Ba₃PoSe₂(112̄0) surface (space group P3̄m1, no. 164), 9.5 Å thick
functional: optB88-vdW
electron affinity: 2.50 eV

InO₃Sc(112̄0) surface (space group R3m, no. 160), 3.4 Å thick
functional: r2SCAN
electron affinity: 3.33 eV

GdIS, 2D slab
functional: HSE06
electron affinity: 3.70 eV

F₆Ge₂Pb(010) surface (space group C2/m, no. 12), 13.9 Å thick
functional: LDA
electron affinity: 2.78 eV

LaNiSb (space group P63/mmc), (11-20) surface, 8.7 Å film
functional: PBEsol
electron affinity: 3.69 eV

AgCoF₄(010) surface (space group Cmmm, no. 65), 10.9 Å thick
functional: r2SCAN
remark: not the ground state
electron affinity: 6.76 eV

As₄CaMg₅(112̄0) surface (space group P3̄m1, no. 164), 4.3 Å thick
functional: PBEsol
electron affinity: 3.40 eV

yttrium(III) bromide, neutral bromine vacancy defect in a sheet, 32-atom supercell
functional: HSE06
remark: doubtful: the cell's symmetry or starting geometry may have kept it from a lower structure
electron affinity: 3.24 eV

Cr₂O₁₁Ta₂ (space group R3̄m, no. 166), 2D slab, 1 layer thick
functional: rVV10
electron affinity: 6.59 eV

Al₂BP₃, (100)-cut slab, thickness ≈ 7 Å, indices referred to the ordered cell, N substituted for the outermost P
functional: HISS
electron affinity: 3.79 eV

In₂O₅Sr₂, (100)-cut slab, thickness ≈ 14 Å, indices referred to the ordered cell, Ba substituted for the outermost Sr
functional: PBEsol
electron affinity: 2.10 eV

YNbIr2Sb2 (space group Pmn21), (110) surface, 8.0 Å film
functional: LDA
electron affinity: 3.64 eV

Cl₂INa(101̄0) surface (space group P6₃/mmc, no. 194), 7.6 Å thick
functional: PBEsol
electron affinity: 4.59 eV

SrMgSe2 (space group R-3m), (11-20) surface, 10.3 Å film
functional: TASK
electron affinity: 0.68 eV

BrCoTe (space group C2/m, no. 12), 2D slab, 3 ML
functional: HSE06
electron affinity: 4.16 eV

Ca₂FP(010) surface (space group Pmmn, no. 59), 8.5 Å thick
functional: LAK
electron affinity: 1.90 eV

Bi₂CsF₇(100) surface (space group Cmmm, no. 65), 7.3 Å thick
functional: HISS
electron affinity: 2.15 eV

lithium hexahydridoplatinate(IV) (space group Fm3̄m, no. 225), (111)-oriented surface, 7.6 Å thick
functional: HISS
electron affinity: 2.35 eV

Mg3Bi2, (0001) film, about 14 Å thick
functional: HSE12s
electron affinity: 4.74 eV

K2NiF4-type Ca2SiO4 (space group I4/mmm), (001) surface, 17.4 Å film
functional: HSE06
electron affinity: 0.70 eV

AgAs₃Sn₂(010) surface (space group Cc, no. 9), 12.8 Å thick
functional: HSE06
electron affinity: 4.52 eV

CaS2O6 (space group R3), sheet, 2 layers
functional: r2SCAN
electron affinity: 2.10 eV

Cd₄HgS₄Se(010) surface (space group Imm2, no. 44), 6.3 Å thick
functional: HSE06
electron affinity: 3.93 eV

GeSi(001) surface (space group C2/m, no. 12), slab thickness 13.4 Å, H-passivated
functional: optB88-vdW
remark: doubtful: the cell's symmetry or starting geometry may have kept it from a lower structure
electron affinity: 3.70 eV